DFT results

According to r2SCAN, BiMg2AlS5 in P3m1 has a volume of 21.6 Å³/atom.
According to HSE06, Cs3Ag3P2 in P63/mmc has a calculated least direct gap of 1.88 eV.
At the r2SCAN level, Cs5Cd2Tl10 in C2/m shows a volume of 39.9 Å³/atom.
According to optB86b-vdW, Na2PdS2 in Cmc21 has a magnetic moment of 0.00 μB/atom.
According to r2SCAN+rVV10, Cs3FeCl5 in Cmcm has a formation energy of -1.95 eV/atom.
According to r2SCAN, NaMn(SO4)F in C2/c has a magnetic moment of 0.00 μB/atom.
According to r2SCAN+rVV10, NaPbF3 in Cmcm has a density of 6.51 g/cm³, an energy above competing phases of 31 meV/atom and a cohesive energy of 4.10 eV/atom.
According to HSEsol, CaMgP2Se6 in P-31c has a calculated band gap of 3.05 eV.
At the PBE force theorem level, MnCu4In in P63mc (transition: Curie) shows a Curie-Weiss temperature by the force theorem of 127 K and a magnon bandwidth by the force theorem of 27 meV.
At the r2SCAN level, LuRe2CP in Cmcm shows a formation energy of -0.53 eV/atom.
According to HSE06, HgCdAsI in P2/m has a calculated least direct gap of 2.09 eV.
At the HSE06 level, Sr2MgF6 in P-3m1 shows a calculated band gap of 9.41 eV.
According to vdW-DF3-opt2, NbWO3Br5 in P1 has a magnetic moment of 0.00 μB/atom.
At the r2SCAN level, cubic LuCu5 shows a magnetic moment of 0.00 μB/atom.
At the r2SCAN linear response, mean field level, Ca3Co2O5Br2 in I4/mmm shows a mean-field Néel temperature by linear response of 1282 K.
According to r2SCAN, La2ScGaO6 in P21/c has a volume of 12.6 Å³/atom.
At the PBE level, D023-ZrGa3 shows a magnetic moment of 0.00 μB/atom.
According to rev-vdW-DF2, ordered CdTe0.5Se0.5 in P3m1 has a magnetic moment of 0.00 μB/atom.
According to r2SCAN+rVV10, Os2ZrSi in Fm-3m (NM calculation) has a density of 13.88 g/cm³ and a cohesive energy of 7.44 eV/atom.
According to r2SCAN+rVV10, SmBiPo in P4/nmm has a density of 9.44 g/cm³, an energy above competing phases of 182 meV/atom and a states at Fermi level of 0.49 per eV per atom.
At the r2SCAN level, SmFe4Al8 in I4/mmm shows a density of 5.09 g/cm³, an energy above competing phases of -26 meV/atom and a states at Fermi level of 0.51 per eV per atom.
At the r2SCAN level, VNi3Sb4 in P63/mmc shows a formation energy of -0.21 eV/atom.
At the PBE level, Cs2TeO4 in P-3m1 shows a formation energy of -1.39 eV/atom.
At the G0W0 from r2SCAN, before the exciton level, BaMg2Mo3O12 in P63/m shows a calculated band gap by G0W0, before the exciton of 7.12 eV.
According to r2SCAN+rVV10, Tl2C15F2 in P321 has a shear modulus of 68 GPa and a Young's modulus of 166 GPa.
At the r2SCAN+rVV10 level, KNaBiAs in P21/c shows a calculated band gap of 0.66 eV.
At the PBE level, KMn2F7 in C2/c shows a calculated least direct gap of 0.13 eV.
According to r2SCAN+rVV10, Eu2SBr2 in P-3m1 (remark: the magnetic order is undecided) has a largest atomic moment of 6.84 μB, a magnetisation of 1.07 T and a lead of parallel spins over the best other order of 0.0 meV per magnetic atom.
At the PBE level, KBiHf2O6 in Pmc21 shows a magnetic moment of 0.00 μB/atom.
At the PBE level, Lu2FeP2 in Pn-3m shows a magnetic moment of 0.40 μB/atom.
According to a learned potential, which relaxed it where DFT didn't, PbHgF6 in R-3 has a volume, as a learned potential alone relaxes it of 13.33 Å³ per atom, a formation energy, as a learned potential alone relaxes it of -1.659 eV per atom and an energy above rivals, as a learned potential alone relaxes it of 102 meV per atom.
At the PBE level, K2HfP2 in Ibam shows a volume of 32.1 Å³/atom.